First-principles data

tetragonal S4 Sn1 Zn2 (space group I-42m, No. 121)
functional: DFT-r2SCAN
shear modulus: 25 GPa
Young's modulus: 62 GPa

Ba3Ag4Au4 (space group Immm)
functional: DFT-r2SCAN
formation energy: -0.51 eV/atom